With r2SCAN, we obtain for La4PtAg3 (space group No. 25) a colour CIELAB (L*) of 74, a colour CIELAB (a*) of 6, a colour CIELAB (b*) of 6 and a colour CIELAB (C*) of 8.